{"compound": "AlInN₂", "space_group": "P3m1", "system": "oxygen atom occupying a nitrogen lattice site (ON) (next to 1 Al and 3 In), under +1% of biaxial strain in the (0001) plane (on the ordered crystal's own axes), 12.5% O", "method": "PBEsol", "cell parameter a [angstrom]": 3.340, "c-axis length [angstrom]": 5.472, "avg. dopant–NN distance (4 neighbors) [angstrom]": 2.089, "atomic volume change ΔΩ/Ω_0 [%]": 1.198}
{"compound": "Al₃Y₂As₂", "space_group": "C2/m", "method": "PBEsol", "cell parameter a [angstrom]": 10.35, "lattice parameter b [angstrom]": 3.809, "c-axis length [angstrom]": 7.015, "crystallographic density D_x [g/cm³]": 4.910, "average nearest-neighbor distance ⟨d_NN⟩ [angstrom]": 2.731, "conventional-cell β [degrees]": 92.46}
{"compound": "ZnGeN2", "space_group": "P21/c", "method": "PBE", "cell parameter a [angstrom]": 5.552, "lattice parameter b [angstrom]": 6.449, "c-axis length [angstrom]": 5.528, "crystallographic density D_x [g/cm³]": 5.573, "average nearest-neighbor distance ⟨d_NN⟩ [angstrom]": 1.911, "conventional-cell β [degrees]": 91.25}
{"compound": "Ti6InSn", "space_group": "P-6m2", "method": "PBEsol", "cell parameter a [angstrom]": 5.836, "c-axis length [angstrom]": 4.719, "crystallographic density D_x [g/cm³]": 6.212, "average nearest-neighbor distance ⟨d_NN⟩ [angstrom]": 2.887, "mean nearest-neighbour (NN) distance of tin for a coordination number of 12 [angstrom]": 2.913}
{"compound": "defect chalcopyrite CdGa2S4", "space_group": "I-4", "system": "Si substituting for Ga (site 2 of 2), 25% Si", "method": "PBEsol", "cell parameter a [angstrom]": 5.706, "c-axis length [angstrom]": 9.708, "avg. dopant–NN distance (4 neighbors) [angstrom]": 2.176, "atomic volume change ΔΩ/Ω_0 [%]": 0.746}
{"compound": "MgSnSb2", "space_group": "R3m", "method": "PBEsol", "cell parameter a [angstrom]": 4.632, "c-axis length [angstrom]": 22.16, "crystallographic density D_x [g/cm³]": 4.677, "average nearest-neighbor distance ⟨d_NN⟩ [angstrom]": 2.780, "shortest nearest-neighbor distance [angstrom]": 2.725}
{"compound": "AlTlNi₆N₂", "space_group": "P4/mmm", "system": "zinc atom occupying a nickel lattice site (ZnNi) (12-fold site), 16.7% Zn", "method": "PBEsol", "cell parameter a [angstrom]": 3.678, "c-axis length [angstrom]": 8.563, "avg. dopant–NN distance (2 neighbors) [angstrom]": 2.034, "atomic volume change ΔΩ/Ω_0 [%]": 6.471}
{"compound": "cubic BaSnO3", "space_group": "Pm-3m", "system": "Au substituting for Ba, 12.5% Au", "method": "r2SCAN", "cell parameter a [angstrom]": 4.131, "atomic volume change ΔΩ/Ω_0 [%]": -0.319}
{"compound": "Al₄PAs₃", "space_group": "Amm2", "method": "PBEsol", "cell parameter a [angstrom]": 3.979, "lattice parameter b [angstrom]": 7.959, "c-axis length [angstrom]": 11.26, "crystallographic density D_x [g/cm³]": 3.388, "average nearest-neighbor distance ⟨d_NN⟩ [angstrom]": 2.417, "mean nearest-neighbour (NN) distance of aluminum for a coordination number of 4 [angstrom]": 2.437}
{"compound": "TiMoN2", "space_group": "P-6", "system": "Nb substituting for Mo (site 1 of 3), 11.1% Nb", "method": "r2SCAN", "cell parameter a [angstrom]": 5.082, "c-axis length [angstrom]": 5.679, "avg. dopant–NN distance (6 neighbors) [angstrom]": 2.149, "atomic volume change ΔΩ/Ω_0 [%]": 0.448}
{"compound": "InP", "space_group": "I4̄m2", "measured": "InP (cubic -43m, F-43m): density 4787 kg/m³", "method": "PBE", "cell parameter a [angstrom]": 4.234, "c-axis length [angstrom]": 5.909, "crystallographic density D_x [g/cm³]": 4.572, "average nearest-neighbor distance ⟨d_NN⟩ [angstrom]": 2.581, "mean nearest-neighbour (NN) distance of phosphorus for a coordination number of 4 [angstrom]": 2.581}
{"compound": "In₂PAs", "space_group": "P4̄m2", "system": "lead atom occupying an indium lattice site (PbIn) (next to 4 P), 25% Pb", "method": "LDA", "cell parameter a [angstrom]": 4.281, "c-axis length [angstrom]": 11.97, "avg. dopant–NN distance (4 neighbors) [angstrom]": 2.668, "atomic volume change ΔΩ/Ω_0 [%]": 6.125}
{"compound": "ZnReTaMg", "space_group": "F4̄3m", "system": "vanadium atom occupying a rhenium lattice site, 1 in 8", "method": "PBEsol", "cell parameter a [angstrom]": 6.316, "avg. dopant–NN distance (8 neighbors) [angstrom]": 2.767, "atomic volume change ΔΩ/Ω_0 [%]": 0.441}
{"compound": "PbSb₄Te₇", "space_group": "P3̄m1", "system": "tin atom occupying an antimony lattice site (SnSb) (site 1 of 2), 8.33% Sn", "method": "rVV10", "cell parameter a [angstrom]": 4.425, "c-axis length [angstrom]": 24.27, "avg. dopant–NN distance (6 neighbors) [angstrom]": 3.190, "atomic volume change ΔΩ/Ω_0 [%]": -0.173}
{"compound": "chalcopyrite InAgS₂", "space_group": "I4̄2d", "measured": "a = 5.828, c = 11.19 Å (chalcopyrite, L.T., 298 K)", "method": "PBEsol", "cell parameter a [angstrom]": 5.801, "c-axis length [angstrom]": 11.34}
{"compound": "Hf₄Se₇Te", "space_group": "Pm", "system": "sulfur atom occupying a selenium lattice site (SSe) (site 4 of 7), 1 in 14", "method": "PBE+D3(BJ)", "cell parameter a [angstrom]": 6.456, "lattice parameter b [angstrom]": 3.718, "c-axis length [angstrom]": 12.36, "avg. dopant–NN distance (3 neighbors) [angstrom]": 2.543, "atomic volume change ΔΩ/Ω_0 [%]": -0.563}